Calculations on L12 Au3Li with r2SCAN meta-GGA yield an interband part of Im ε(ω) at a photon energy of 3 eV of 9.3 and an interband part of Im ε(ω) at a photon energy of 5 eV of 4.7.

Calculations on monoclinic SrLiAsS3 in P2_1/c with r2SCAN shifted to the HSE06 gap yield an index of refraction at 43° to the a-axis for a wavelength of 589 nm of 2.30, a refractive index n for 589 nm light polarised at 46° to the c axis of 2.47 and a nb(589 nm) of 2.51.

With r2SCAN meta-GGA, we obtain for triclinic AuSrF6 in P-1 an incompressibility of 47 GPa.

With r2SCAN meta-GGA, we obtain for tetragonal CuLaSiN in P4/nmm a minimum Si–N interatomic distance of 1.76 Å, a minimum Cu–Si interatomic distance of 2.35 Å and a minimum La–N interatomic distance of 2.46 Å.

With r2SCAN+rVV10, we obtain for trigonal CdYCsI6 in P312 an average atomic basin volume of cesium from Bader analysis of 40.9 Å³, an average atomic basin volume of yttrium from Bader analysis of 15.9 Å³, an average atomic basin volume of cadmium from Bader analysis of 18.7 Å³ and an average atomic basin volume of iodine from Bader analysis of 52.8 Å³.

With r2SCAN meta-GGA, we obtain for cubic ZnCo2Ta in Fm-3m a partial DOS of Ta 5d states at EF per eV and Ta atom of 0.31, a partial DOS of Co 3d states at EF per eV and Co atom of 0.27 and a partial DOS of Zn 3d states at EF per eV and Zn atom of 0.011.

With r2SCAN meta-GGA, we obtain for orthorhombic Al3GaTi2 in Cmmm an ε1 at 633 nm of 2.1 and an imaginary part of the dielectric function at 633 nm of 23.

Calculations on monoclinic V2BaTeO8 in C2/m with r2SCAN meta-GGA yield an electric field gradient Vzz at Ba of -16.9 ×10²¹ V/m², an electric field gradient asymmetry η at the barium nucleus of 0.24, a size of the Ba NMR quadrupolar coupling CQ of 96.5 MHz, a highest nuclear quadrupole resonance frequency of barium of 48.7 MHz, an electric field gradient Vzz at V of 1.83 ×10²¹ V/m² and an electric field gradient asymmetry η at the vanadium nucleus of 0.79.

Calculations on Sc2ZrPd4Ge4 in Immm with r2SCAN meta-GGA yield an elastic modulus c11 of 213 GPa, an elastic modulus c12 of 103 GPa, an elastic modulus c13 of 97.8 GPa, an elastic modulus c22 of 241 GPa, an elastic modulus c23 of 90.5 GPa and an elastic modulus c33 of 243 GPa.

Calculations on triclinic ZrI2 in P-1 with HSE06 hybrid DFT yield a max. abs. magnetic moment per Zr atom (within atomic spheres) of 0.34 μ_B.

With r2SCAN+rVV10, we obtain for tetragonal GaIn2Se4 in I-42m a mean net atomic charge of In from Bader analysis of 1.00 e, a mean net atomic charge of Ga from Bader analysis of 1.07 e and a mean net atomic charge of Se from Bader analysis of -0.77 e.

With r2SCAN meta-GGA, we obtain for trigonal AgLi4Cl5 in P3m1 a formation energy relative to the convex hull of 16 meV per atom, an atomisation energy per atom of 3.34 eV per atom and a density ρ of 2.40 g cm⁻³.

With r2SCAN+rVV10 shifted to the HSE06 gap, we obtain for chalcopyrite SnMgSb2 a computed absorption onset energy minus bandgap of 0.11 eV, a direct absorption onset at α = 10 μm⁻¹ of 1.75 eV, an α_direct at λ = 589 nm of 41 per μm and a theoretical maximum power conversion efficiency of a 0.5 μm thick solar cell from direct absorption of 28.5 %.

With r2SCAN+rVV10, we obtain for triclinic C9H9Br3 in P-1 a band-gap shift per unit pressure of -6.4 meV/GPa, a computed change in band gap per unit volumetric strain of 0.08 eV, a computed aV (lowest direct gap) of -0.12 eV and a B of 12.2 GPa.

With r2SCAN meta-GGA, we obtain for orthorhombic VNb2B4 in Immm a reflectivity for light of wavelength 450 nm of 49 %, a reflectivity for light of wavelength 550 nm of 51 %, a reflectivity for light of wavelength 633 nm of 50 % and a reflectivity for light of wavelength 650 nm of 50 %.

With r2SCAN+U, we obtain for monoclinic VPb4Sb3O13 in Cm a minimum Sb–O interatomic distance of 1.94 Å, a minimum V–O interatomic distance of 2.01 Å and a minimum Pb–O interatomic distance of 2.27 Å.